- MgY2CoO6 (R-3), (11-20) surface, 8.1 Å film: HSE06 theoretical VBM–CBM gap 2.5 eV
- YLu2ScO6 (R3, no. 146), neutral lutetium-site vacancy (site 2 of 2), supercell size: 30 atoms: r2SCAN mean outward relaxation of the nearest neighbours around the defect 0.311 Å, largest host-atom relaxation distance 0.357 Å